Computed values

Calculations on the reaction aniline → NHPh* + H* (by N-H scission) on OH-terminated amorphous Ta2O5 (4.7 OH nm⁻²) (1.27 nm² cell) with r²SCAN+rVV10 (remark: one patch of a glass that a learned potential made; the slab has a lower form) yield a Bader charge of the reacting Ta atom at the transition state of 3.00 e, a Bader charge of the reacting O atom at the transition state of -1.24 e, a Bader charge of the reacting N atom at the transition state of -1.30 e and a Bader charge of the reacting H atom at the transition state of 0.61 e.